HfZrO4 in Pc, Mg on Hf's site next to a vacancy of O, an ordered alloy, in its lowest form at each charge / r2SCAN (remark: not checked against measurements) / lowest eigenvalue of the elastic dipole tensor in charge state 0 (positive for lattice expansion) -5.6 eV / median of the three elastic dipole tensor eigenvalues for the defect with charge 0 (positive when the crystal tends to expand) 2.2 eV / largest principal value of the elastic dipole tensor in charge state 0 (positive for lattice expansion) 4.9 eV
α-quartz silica in P3$_{2}$21, trigonal, Ga$_{Si}$-H$_{i}$ associate, ground-state structure at each charge state q / r2SCAN (remark: the pair may not be bound; not checked against measurements) / lowest of the three principal elastic dipole components, charge -2, Fermi level pinned to the VBM (positive = lattice dilation) 1.6 eV / intermediate principal value of the elastic dipole tensor (positive = expansive) for charge state -2, Fermi level at the VBM 4.5 eV / P$_{max}$(q = -2, E$_{F}$ = E$_{VBM}$), largest eigenvalue of the elastic dipole tensor (positive = expansion) 7.8 eV
monoclinic ZrO2 in P21/c, Ga on Zr's site next to interstitial F, in its lowest form at each charge / DD-r2SCAN (remark: not checked against measurements) / lowest eigenvalue of the elastic dipole tensor in charge state 0 (positive for lattice expansion) -9.8 eV / median of the three elastic dipole tensor eigenvalues for the defect with charge 0 (positive when the crystal tends to expand) 3.1 eV / largest principal value of the elastic dipole tensor in charge state 0 (positive for lattice expansion) 12.3 eV
4H-SiC in P63mc, Al on Si's site next to Al on Si's site, in its lowest form at each charge / HSE06 (remark: the pair may not be bound; not checked against measurements) / lowest of the three principal elastic dipole components, charge -2, Fermi level pinned to the VBM (positive = lattice dilation) 8.9 eV / intermediate principal value of the elastic dipole tensor (positive = expansive) for charge state -2, Fermi level at the VBM 9.1 eV / P$_{max}$(q = -2, E$_{F}$ = E$_{VBM}$), largest eigenvalue of the elastic dipole tensor (positive = expansion) 15.8 eV
zinc-blende InP in F-43m, Mg on In's site next to P on In's site, in its lowest form at each charge / HSE06 / lowest eigenvalue of the elastic dipole tensor in charge state 0 (positive for lattice expansion) -9.5 eV / median of the three elastic dipole tensor eigenvalues for the defect with charge 0 (positive when the crystal tends to expand) -8.2 eV / largest principal value of the elastic dipole tensor in charge state 0 (positive for lattice expansion) -0.5 eV
zircon-type ZrSiO$_{4}$, Ni$_{i}$ center, at the global minimum of its migration energy profile / r2SCAN (remark: the supercell may bias an open shell's anisotropy; not checked against measurements) / lowest of the three principal elastic dipole components, charge +2, Fermi level pinned to the VBM (positive = lattice dilation) 5.8 eV / intermediate principal value of the elastic dipole tensor (positive = expansive) for charge state +2, Fermi level at the VBM 7.7 eV / P$_{max}$(q = +2, E$_{F}$ = E$_{VBM}$), largest eigenvalue of the elastic dipole tensor (positive = expansion) 16.0 eV
gallium nitride, Be$_{Ga}$-Li$_{i}$ associate, ground-state structure at each charge state q / HSE06 (remark: not checked against measurements) / lowest eigenvalue of the elastic dipole tensor in charge state 0 (positive for lattice expansion) -5.8 eV / median of the three elastic dipole tensor eigenvalues for the defect with charge 0 (positive when the crystal tends to expand) -3.9 eV / largest principal value of the elastic dipole tensor in charge state 0 (positive for lattice expansion) -2.1 eV
gallium arsenide, N$_{i}$ center, at the global minimum of its migration energy profile / HSE06 (remark: the same calculation in r2SCAN missed its lab check) / lowest of the three principal elastic dipole components, charge -1, Fermi level pinned to the VBM (positive = lattice dilation) -1.1 eV / intermediate principal value of the elastic dipole tensor (positive = expansive) for charge state -1, Fermi level at the VBM 4.1 eV / P$_{max}$(q = -1, E$_{F}$ = E$_{VBM}$), largest eigenvalue of the elastic dipole tensor (positive = expansion) 11.3 eV
wurtzite BeO in P63mc, interstitial Hf, in the lowest form on its migration path / r2SCAN (remark: a rival form or path lies close; not checked against measurements) / lowest of the three principal elastic dipole components, charge +4, Fermi level pinned to the VBM (positive = lattice dilation) 30.4 eV / intermediate principal value of the elastic dipole tensor (positive = expansive) for charge state +4, Fermi level at the VBM 32.8 eV / P$_{max}$(q = +4, E$_{F}$ = E$_{VBM}$), largest eigenvalue of the elastic dipole tensor (positive = expansion) 49.8 eV
aluminum nitride, S$_{N}$-V$_{Al}$ associate, ground-state structure at each charge state q / r2SCAN (remark: not checked against measurements) / lowest eigenvalue of the elastic dipole tensor in charge state 0 (positive for lattice expansion) 10.3 eV / median of the three elastic dipole tensor eigenvalues for the defect with charge 0 (positive when the crystal tends to expand) 14.1 eV / largest principal value of the elastic dipole tensor in charge state 0 (positive for lattice expansion) 16.9 eV
diamond cubic Si in Fd-3m, Al on Si's site next to Au on Si's site, in its lowest form at each charge / r2SCAN / lowest of the three principal elastic dipole components, charge +1, Fermi level pinned to the VBM (positive = lattice dilation) -0.1 eV / intermediate principal value of the elastic dipole tensor (positive = expansive) for charge state +1, Fermi level at the VBM 3.0 eV / P$_{max}$(q = +1, E$_{F}$ = E$_{VBM}$), largest eigenvalue of the elastic dipole tensor (positive = expansion) 10.6 eV
diamond (carbon), Sn$_{C}$-V$_{C}$ associate, ground-state structure at each charge state q / DD-r2SCAN / lowest of the three principal elastic dipole components, charge -2, Fermi level pinned to the VBM (positive = lattice dilation) 1.7 eV / intermediate principal value of the elastic dipole tensor (positive = expansive) for charge state -2, Fermi level at the VBM 49.4 eV / P$_{max}$(q = -2, E$_{F}$ = E$_{VBM}$), largest eigenvalue of the elastic dipole tensor (positive = expansion) 49.4 eV
sapphire (alumina), C$_{O}$-Cl$_{O}$ associate, ground-state structure at each charge state q / DD-r2SCAN (remark: the supercell may bias an open shell's anisotropy; not checked against measurements) / lowest eigenvalue of the elastic dipole tensor in charge state 0 (positive for lattice expansion) 21.5 eV / median of the three elastic dipole tensor eigenvalues for the defect with charge 0 (positive when the crystal tends to expand) 30.7 eV / largest principal value of the elastic dipole tensor in charge state 0 (positive for lattice expansion) 37.8 eV
cubic yttrium oxide, Au$_{i}$ center, at the global minimum of its migration energy profile / PBEsol (remark: a rival form or path lies close; not checked against measurements) / lowest of the three principal elastic dipole components, charge -1, Fermi level pinned to the VBM (positive = lattice dilation) 11.8 eV / intermediate principal value of the elastic dipole tensor (positive = expansive) for charge state -1, Fermi level at the VBM 24.3 eV / P$_{max}$(q = -1, E$_{F}$ = E$_{VBM}$), largest eigenvalue of the elastic dipole tensor (positive = expansion) 27.3 eV
rhombohedral perovskite lanthanum aluminate, N$_{O}$-V$_{O}$ associate, ground-state structure at each charge state q / DD-r2SCAN (remark: rough, as the host's stress is far from linear; not checked against measurements) / lowest of the three principal elastic dipole components, charge -1, Fermi level pinned to the VBM (positive = lattice dilation) -3.5 eV / intermediate principal value of the elastic dipole tensor (positive = expansive) for charge state -1, Fermi level at the VBM 4.3 eV / P$_{max}$(q = -1, E$_{F}$ = E$_{VBM}$), largest eigenvalue of the elastic dipole tensor (positive = expansion) 5.5 eV
gallium phosphide, Te$_{P}$-V$_{Ga}$ associate, ground-state structure at each charge state q / r2SCAN (remark: not checked against measurements) / lowest of the three principal elastic dipole components, charge -2, Fermi level pinned to the VBM (positive = lattice dilation) -2.5 eV / intermediate principal value of the elastic dipole tensor (positive = expansive) for charge state -2, Fermi level at the VBM 0.8 eV / P$_{max}$(q = -2, E$_{F}$ = E$_{VBM}$), largest eigenvalue of the elastic dipole tensor (positive = expansion) 0.8 eV
HfSiO4 in I41/amd, interstitial Au, in the lowest form on its migration path / r2SCAN (remark: a rival form or path lies close; not checked against measurements) / lowest of the three principal elastic dipole components, charge -1, Fermi level pinned to the VBM (positive = lattice dilation) 17.3 eV / intermediate principal value of the elastic dipole tensor (positive = expansive) for charge state -1, Fermi level at the VBM 22.6 eV / P$_{max}$(q = -1, E$_{F}$ = E$_{VBM}$), largest eigenvalue of the elastic dipole tensor (positive = expansion) 26.4 eV
germanium, Mo$_{Ge}$ center, ground-state structure at each charge state q / DD-r2SCAN (remark: the spin is unsure) / lowest of the three principal elastic dipole components, charge -1, Fermi level pinned to the VBM (positive = lattice dilation) 1.4 eV / intermediate principal value of the elastic dipole tensor (positive = expansive) for charge state -1, Fermi level at the VBM 1.4 eV / P$_{max}$(q = -1, E$_{F}$ = E$_{VBM}$), largest eigenvalue of the elastic dipole tensor (positive = expansion) 3.1 eV
aluminum arsenide, Ni$_{Al}$ center, ground-state structure at each charge state q / HSE06 (remark: not checked against measurements) / lowest of the three principal elastic dipole components, charge -2, Fermi level pinned to the VBM (positive = lattice dilation) -2.1 eV / intermediate principal value of the elastic dipole tensor (positive = expansive) for charge state -2, Fermi level at the VBM 0.0 eV / P$_{max}$(q = -2, E$_{F}$ = E$_{VBM}$), largest eigenvalue of the elastic dipole tensor (positive = expansion) 0.0 eV
monoclinic hafnium oxide, Mg$_{Hf}$-Ta$_{Hf}$ associate, ground-state structure at each charge state q / r2SCAN (remark: not checked against measurements) / lowest of the three principal elastic dipole components, charge -1, Fermi level pinned to the VBM (positive = lattice dilation) -8.4 eV / intermediate principal value of the elastic dipole tensor (positive = expansive) for charge state -1, Fermi level at the VBM -4.6 eV / P$_{max}$(q = -1, E$_{F}$ = E$_{VBM}$), largest eigenvalue of the elastic dipole tensor (positive = expansion) -1.2 eV
c-boron nitride, S$_{N}$-Si$_{B}$ associate, ground-state structure at each charge state q / r2SCAN (remark: not checked against measurements) / lowest eigenvalue of the elastic dipole tensor in charge state 0 (positive for lattice expansion) 31.3 eV / median of the three elastic dipole tensor eigenvalues for the defect with charge 0 (positive when the crystal tends to expand) 47.0 eV / largest principal value of the elastic dipole tensor in charge state 0 (positive for lattice expansion) 62.7 eV
beta-Si3N4 in P63/m, Al on Si's site next to Al on Si's site, in its lowest form at each charge / HSE06 (remark: the supercell may bias an open shell's anisotropy; not checked against measurements) / lowest of the three principal elastic dipole components, charge -1, Fermi level pinned to the VBM (positive = lattice dilation) 13.7 eV / intermediate principal value of the elastic dipole tensor (positive = expansive) for charge state -1, Fermi level at the VBM 14.6 eV / P$_{max}$(q = -1, E$_{F}$ = E$_{VBM}$), largest eigenvalue of the elastic dipole tensor (positive = expansion) 17.4 eV
MgO in Fm-3m, N on O's site next to N on O's site, in its lowest form at each charge / DD-r2SCAN (remark: the supercell may bias an open shell's anisotropy; not checked against measurements) / lowest of the three principal elastic dipole components, charge -1, Fermi level pinned to the VBM (positive = lattice dilation) 2.8 eV / intermediate principal value of the elastic dipole tensor (positive = expansive) for charge state -1, Fermi level at the VBM 9.3 eV / P$_{max}$(q = -1, E$_{F}$ = E$_{VBM}$), largest eigenvalue of the elastic dipole tensor (positive = expansion) 12.0 eV
rocksalt tantalum carbide in Fm-3m, cubic, F$_{i}$ center, at the global minimum of its migration energy profile / r2SCAN (remark: not checked against measurements) / lowest eigenvalue of the elastic dipole tensor (positive for lattice expansion) 16.1 eV / middle principal value of the elastic dipole tensor P$_{ij}$ (positive = expands the crystal) 29.2 eV / highest principal component of the elastic dipole tensor, P$_{max}$ (positive for expansion of the host) 38.0 eV